Calculated properties

formula & space group & system & theory & result \\
\hline
TiSnSi8C10 & Pm & - & mBJ & CBM effective mass 0.57 mₑ \\
Ti2TaCo6Al3 intermetallic & Pmm2 & - & DFT-PBEsol & net spin moment 0.03 μ_B/atom \\
Hf3ZrSi4S4 & I4mm & - & PET-OMat-S+D3(BJ) (machine-learned potential) & compression modulus 140 GPa \\
sodium chromium selenide NaCrSe2 & R-3m & (11-20) slab, 7.6 Å slab & revPBE & highest spin magnetic moment among all atomic sites 2.885 Bohr magnetons \\